First-principles data

- Ba8GdZrTi5TaO24 [Cm]: HSE06 computed energy gap 3.9 eV
- Nb6AlPb [Pmma]: r2SCAN computed energy gap 0.0 eV
- orthorhombic CaNa2O6SnSr2 [Fddd]: r2SCAN computed energy gap 3.3 eV
- orthorhombic Ir-Ga compound Ir7Ga8 [Pmmm]: r2SCAN computed energy gap 0.0 eV
- trigonal MgSnO3 (magnesium tin oxide) [P-31c]: DD-RSH-CAM with spin-orbit coupling computed energy gap 5.8 eV [experimental value: MgSnO3 (phase not stated): optical gap = 3.38 eV (film, direct allowed, spray-deposited from 1:1 Mg:Sn solution, annealed at 500 C, Tauc plot)]
- orthorhombic B4CKN3 [Cmcm]: HSE06 computed energy gap 2.6 eV
- orthorhombic AuCu11O16RbSr3 [Imm2]: r2SCANh computed energy gap 0.8 eV
- rhombohedral BeGa2O4 (beryllium gallium oxide) [R-3]: HSE06 computed energy gap 5.0 eV
- rhombohedral CsYSc2Te4 (cesium yttrium scandium telluride) [R3m]: r2SCAN computed energy gap 0.0 eV
- monoclinic H2O4Te [P21/c]: HSE06 computed energy gap 4.0 eV
- cubic PbNbF7 (lead niobium fluoride) [Pa-3]: HSE06 computed energy gap 6.2 eV
- monoclinic Ge2Li4MgSe7 [Cc]: r2SCAN+rVV10 computed energy gap 2.3 eV
- tetragonal N10OTi10 [P4/mmm]: r2SCAN computed energy gap 0.0 eV
- Cs4MgO3 [P-1]: r2SCAN+rVV10 computed energy gap 1.8 eV
- tetragonal Ta-Mn-Al compound TaMnAl6 [P4/mmm]: r2SCAN computed energy gap 0.0 eV
- trigonal C9GeSi8 [P3m1]: HSE06+D3 computed energy gap 2.9 eV